Calculated properties

r2SCAN run on Ba3(AsO4)2 (R-3m) finished: basal-plane hole effective mass = 6.7 m₀, mh* along c = 2.1 m₀
r2SCAN+rVV10 run on strontium gallium arsenide (Sr5Ga2As6) (Pbam, no. 55) finished: mh* along c = 0.21 m₀, hole effective mass along b = 1.2 m₀, a-axis hole mass mh,a = 20 m₀